Simulation summary

## LaTiTaO6 in P-31c, +1% biaxial strain in the (0001) plane, other dimensions held
LDA results
calculated band gap: 3.4 eV

## CdZn3S3Te in P3m1, at a pressure of 1 GPa
PBEsol results
remark: without LO-TO splitting
highest-frequency Γ mode without LO–TO splitting: 338 1/cm